Simulation summary

compound  space group  system  functional  remark  result
AlB2-type ZrB2  P6/mmm  at 2.5 GPa  DFT (PBEsol)  -  density of states within about 0.2 eV of the Fermi level 0.097 states/eV per atom; Drude plasma energy (mean over directions) 4.494 eV; Drude plasma energy (in the basal plane) 4.566 eV; Drude plasma energy (along c) 4.345 eV; resistivity times mean free path, ρλ (mean over directions) 22.56 10⁻¹⁶ Ω m²; resistivity times mean free path, ρλ (in the basal plane) 21.84 10⁻¹⁶ Ω m²
CdSiSr  No. 187  -  DFT (r2SCAN)  -  density of states within about 0.2 eV of the Fermi level 0.353 states/eV per atom; mean Fermi velocity 4.341 10⁵ m/s; shear modulus (Hill average) 30.94 GPa; Young's modulus (Hill average) 76.17 GPa; elastic constant C11 113.3 GPa; elastic constant C12 36.63 GPa
hexagonal close-packed elemental tin  -  -  DFT (PBEsol)  -  density of states within about 0.2 eV of the Fermi level 0.514 states/eV per atom; Drude plasma energy (mean over directions) 10.34 eV; Drude plasma energy (in the basal plane) 10.26 eV; Drude plasma energy (along c) 10.48 eV; resistivity times mean free path, ρλ (mean over directions) 6.800 10⁻¹⁶ Ω m²; resistivity times mean free path, ρλ (in the basal plane) 6.911 10⁻¹⁶ Ω m²
fluorite-type CoSi2  Fm-3m  +1% uniaxial strain along [110]  DFT (r2SCAN)  -  density of states within about 0.2 eV of the Fermi level 0.323 states/eV per atom; mean Fermi velocity 7.811 10⁵ m/s; energy relative to the unstrained cell 0.884 meV/atom; uniaxial stress, positive in tension 2.323 GPa
B2 AuZn  No. 221  -  DFT (PBE)  -  density of states within about 0.2 eV of the Fermi level 0.245 states/eV per atom; mean Fermi velocity 14.52 10⁵ m/s; Drude plasma energy (mean over directions) 9.335 eV; resistivity times mean free path, ρλ (mean over directions) 8.360 10⁻¹⁶ Ω m²
CMoTi  No. 160  -  DFT (r2SCAN)  -  density of states within about 0.2 eV of the Fermi level 0.666 states/eV per atom; mean Fermi velocity 2.717 10⁵ m/s; Drude plasma energy (mean over directions) 3.369 eV; Drude plasma energy (in the basal plane) 3.251 eV; Drude plasma energy (along c) 3.593 eV; resistivity times mean free path, ρλ (mean over directions) 13.88 10⁻¹⁶ Ω m²
Ag3Au  Fm-3m  -  DFT (PBE)  -  density of states within about 0.2 eV of the Fermi level 0.280 states/eV per atom; mean Fermi velocity 12.40 10⁵ m/s
RuIr  P-3m1  -  DFT (PBE)  -  density of states within about 0.2 eV of the Fermi level 0.865 states/eV per atom; mean Fermi velocity 5.304 10⁵ m/s; Drude plasma energy (mean over directions) 8.003 eV; Drude plasma energy (in the basal plane) 8.419 eV; Drude plasma energy (along c) 7.100 eV; resistivity times mean free path, ρλ (mean over directions) 5.125 10⁻¹⁶ Ω m²
CoCu₂Ti  No. 99  -  DFT (PBEsol)  doubtful  density of states within about 0.2 eV of the Fermi level 0.549 states/eV per atom
In₂Zn  No. 225  -  DFT (r2SCAN)  -  density of states within about 0.2 eV of the Fermi level 0.340 states/eV per atom; shear modulus (Hill average) 14.97 GPa; Young's modulus (Hill average) 40.83 GPa; elastic constant C11 71.99 GPa; elastic constant C12 38.75 GPa; elastic constant C44 13.96 GPa
NbSiC  P4/nmm  -  LAK  -  density of states within about 0.2 eV of the Fermi level 0.438 states/eV per atom
fluorite-type AuGa₂  -  +3% biaxial strain in the (001) plane, other dimensions held  vdW-DF-C09  -  density of states within about 0.2 eV of the Fermi level 0.337 states/eV per atom; mean Fermi velocity 11.21 10⁵ m/s; mean in-plane stress, positive in tension 4.108 GPa
MgCu2Ge  Fm-3m  on the lattice of LiCu2Ge  MS2  -  density of states within about 0.2 eV of the Fermi level 0.191 states/eV per atom; mean Fermi velocity 7.824 10⁵ m/s
barium monogermanide  No. 63  -  DFT (PBE)  -  density of states within about 0.2 eV of the Fermi level 0.312 states/eV per atom; mean Fermi velocity 3.517 10⁵ m/s
AlMoN₂  No. 156  -  DFT (r2SCAN)  -  density of states within about 0.2 eV of the Fermi level 0.736 states/eV per atom; mean Fermi velocity 2.351 10⁵ m/s; Drude plasma energy (mean over directions) 3.582 eV; Drude plasma energy (in the basal plane) 3.570 eV; Drude plasma energy (along c) 3.607 eV; resistivity times mean free path, ρλ (mean over directions) 10.81 10⁻¹⁶ Ω m²
N₃NbTaTi  No. 107  -  DFT (r2SCAN)  -  density of states within about 0.2 eV of the Fermi level 0.430 states/eV per atom; Drude plasma energy (mean over directions) 8.795 eV; Drude plasma energy (in the basal plane) 9.536 eV; Drude plasma energy (along c) 7.084 eV; resistivity times mean free path, ρλ (mean over directions) 5.534 10⁻¹⁶ Ω m²; resistivity times mean free path, ρλ (in the basal plane) 4.816 10⁻¹⁶ Ω m²